crystal; system; functional; remark; result
a-SiO2 with an OH site density of 4.1 sites/nm²; "reaction O-H* + HfI4 → O-HfI3* + HI at a full inhibitor layer of acetic acid (bound by AcOH + OH* → C2H3O2* + H2O; 3.4 per nm²), less one molecule per cell,, in-plane cell area 1.45 nm²"; r²SCAN+rVV10; "not checked against measurements; one patch of a glass that a learned potential made; the slab has a lower form"; reaction energy (from the separated reactants to the adsorbed products) -1.10 eV
detachment of CH3NC(CH3)NCH2 from the Co adatom of Co(CH3NC(CH3)NCH2)* on Co(0001), with CH3NC(CH3)NCH2 remaining on the surface; -; optB88-vdW//rev-vdW-DF2; this method puts whole depositions too far uphill; reaction energy (each species adsorbed separately) 0.23 eV
bare (0001) face of ruthenium; "reaction Ru(tmm)(CO)3 → C7H5O3Ru* + H* (by C-H scission; Ru(tmm)(CO)3 = tricarbonyl(trimethylenemethane)ruthenium) at a full inhibitor layer of pyridine (bound by pyridine → pyridine*; 2.5 per nm²), in-plane cell area 1.57 nm²"; r²SCAN+rVV10; "not checked against measurements; the inhibitors move aside, over an unknown barrier"; reaction energy (from the separated reactants to the adsorbed products) -0.28 eV
reaction Ru(acac)2(CO)* → Ru(acac)(CO)* + acac* on Al-terminated RuAl(100); acac: acetylacetonate; optB88-vdW//rev-vdW-DF2; this method puts whole depositions too far uphill; reaction energy (each species adsorbed separately) -0.17 eV
reaction Ti(C2H5)I3(a) → Ti(C2H4)I3(a) + H(a) on Al-terminated γ-TiAl(110); -; RPBE//rev-vdW-DF2; this method puts whole depositions too far uphill; reaction energy (each species adsorbed separately) 0.23 eV
bare (110) face of molybdenum; "reaction [C2H5O]* + Hf(NMe2)4 → NMe2* + [C2H5O]Hf(NMe2)3 (Hf(NMe2)4 = tetrakis(dimethylamido)hafnium) at a full inhibitor layer of ethanol (bound by EtOH → C2H5O* + ½ H2; 5.9 per nm²), in-plane cell area 1.54 nm²"; optB88-vdW//r²SCAN+rVV10; not checked against measurements; reaction energy (from the separated reactants to the adsorbed products) -0.20 eV
a-Al2O3 with an OH site density of 7.2 sites/nm²; "reaction C3H7Cl2Si* + H2 → C3H8Cl2Si + H* at a full inhibitor layer of trichloro(propyl)silane (bound by Si(nPr)Cl3 + H* → SiC3H7Cl2* + HCl; 2.7 per nm²), in-plane cell area 1.11 nm²"; r²SCAN+rVV10; "this method missed its lab check on layers' densities and losses; one patch of a glass that a learned potential made; other bonds change too; the slab has a lower form"; "reaction energy (from the separated reactants to the adsorbed products) 1.29 eV; reaction energy (from the separated reactants to the separated products) 2.14 eV; desorption energy of the gaseous product 0.85 eV"
organosilicate glass (SiCOH) with one methyl group to each Si (modelled as Si22C22O33H66); reaction Si-O + H2O → Si-OH + H-O of one molecule with one Si-O bond, lowest found in a search over such bonds; r²SCAN on r²SCAN+rVV10 geometries; "the same calculation in r2SCAN+rVV10 missed its lab check on reaction energies; the glass is a bond-switching model"; reaction energy (from the free gas and the empty glass, negative if favourable) -0.46 eV